Computed values

With RS-DDH, we obtain for CsK2MnO4 (I-42m) a largest spin moment on one atom of 1.795 μB.